Computed values

At the r²SCAN level, Gd2CaO4 in Pnma shows an average electron effective mass of 1.30 m_e.

At the r²SCAN level, ZnAu3Cu4 in Immm shows an ε2 at 0.5 eV excluding the intraband (Drude) term of 86, an ε2 at 0.75 eV excluding the intraband (Drude) term of 42, an ε2 at 1 eV excluding the intraband (Drude) term of 38, an ε2 at 1.25 eV excluding the intraband (Drude) term of 14, an ε2 at 1.5 eV excluding the intraband (Drude) term of 7.0 and an ε2 at 2 eV excluding the intraband (Drude) term of 6.6.

According to r²SCAN, Pt5Fe3 in Ibam has a Fe-3d N(EF) per eV per Fe atom of 0.68 and a Pt-5d N(EF) per eV per Pt atom of 0.28.

According to r²SCAN, the 193Ir Mössbauer parameters of GaIrZr4 in P4/mcc has an Ir isomer shift δ (vs. Ir metal) of 2.37 mm/s.

At the r2SCAN+U level, Fe2AgF8 in C2/m shows an E(VB) − E(VB−1) in the spin channel of the valence-band maximum of 0.25 eV.

According to r²SCAN, AuIn2 in C2/m has a bare plasma frequency ωpl of 6.66 eV, a r.m.s. Fermi speed of 11.1 ×10⁵ m/s, a figure of merit ρ0λ of 13.0 ×10⁻¹⁶ Ω m², a lowest plasma frequency ωp of 5.52 eV, a largest principal value of ωp of 7.20 eV and a best-axis ρλ of 11.3 ×10⁻¹⁶ Ω m².

At the r²SCAN level, Al2Ir2La in I4/mmm shows a modulus of rigidity (G) of 26.3 GPa, a modulus of elasticity in tension of 74.1 GPa, a Poisson ratio (ν) of 0.41, a volumetric mass density of 10.1 g/cm³, a bulk modulus of 134 GPa and an AU of 0.75.

At the r²SCAN level, Zr6CoCu in I4/mmm shows a magnitude of CQ(Cu) of 9.40 MHz and a Cu NQR frequency ν_NQR (highest line) of 4.70 MHz.